Formula	Symmetry	System	Method	Result
Ca2FeCo3Si2P2	C2	+1.2% biaxial strain in the (001) plane	PET-MAD-S 1.6 (machine-learned potential)	volume 14.4 Å³ per atom
Sr2MgAlIn2	Cm	-	MACE-MPA-0 (machine-learned potential)	bulk modulus 32 GPa
ZnCdSi2As4	I-4	-	DFT-r2SCAN	density 4.880 g/cm³; mean distance to the nearest neighbour 2.409 Å; lattice constant a 5.753 Å; lattice constant c 10.97 Å; mean distance from the Zn site to its 4 nearest neighbours 2.482 Å
CaRuCuSi2	I-4m2	-	DFT-HSE06	elastic constant C33 187.8 GPa; elastic constant C44 77.47 GPa; Poisson's ratio (Hill average) 0.260; longitudinal speed of sound in a polycrystal 6.230 km/s; transverse speed of sound in a polycrystal 3.550 km/s; elastic Debye temperature 463.1 K
KNbS2	P-6m2	-	DFT-r2SCAN	computed band gap 0.97 eV
NiPtSb2	P-3m1	-	PBEsol+DMFT	largest lasting moment of a d shell in the paramagnet 0.070 μB; largest instantaneous moment of a d shell 0.964 μB; mass enhancement of the quasiparticles 1.145
SnPb2O4	P1	+4.5% biaxial strain in the (001) plane	r2SCAN+rVV10	energy relative to the unstrained cell 23.68 meV/atom; mean in-plane stress, positive in tension 4.635 GPa
HfO2	Pca21	-1% biaxial strain in the (001) plane	DFT-PBEsol	energy relative to the unstrained cell 3.327 meV/atom; mean in-plane stress, positive in tension -4.924 GPa